Calculated properties

Q: What does WC give for the (100) surface plane of Ti4TaN4 (space group I4/m, no. 87) (d_slab = 13.3 Å) (remark: doubtful: it includes the strain energy of another functional's geometry)?
A: The surface energy is 2.65 J m-2.

Q: What does r2SCAN+SOC give for Mo4Co4GeSi3 (space group C2)?
A: The mean density of states in a window of roughly ±0.4 eV centred on E_F is 0.653 states/eV per atom.